Calculated properties

amorphous HfO2 with 6.7 OH per nm², surface Hf atom (bonded to 7 O, and to F of the adsorbate; 4.4 Å below the adsorbate-free surface's top heavy atom; one of 2 alike) beside reacted ClF3 (split into ClF (with no bond to the surface) and 2 × F (on Hf)), coverage 0.84 per nm² / HSE06 ΔSCF on r2SCAN+rVV10 geometries (remark: its lab check passed, but had no case like this; one small patch, and a learned potential made the glass; other products may be lower; less sure for a transition metal in a compound) / core-level Hf 4f7/2 binding-energy shift (relative to the substrate's own line) 0.14 eV